the RPA on a second structure type (on r²SCAN's orbitals) predicts that wurtzite gallium arsenide has a relative energy of the rock-salt form by the RPA of 392 meV per atom.